Formula	System	Method	Remark	+2/0 CTL relative to the GaN VBM [eV]
V_O–2H complex near the Al2O3/GaN(0001) interface	4.8 Å deep in a-Al2O3 on Ga-face GaN (0001), interface 1	r2SCAN meta-GGA	one site in one model; the same calculation in HSE06 missed its lab check	2.07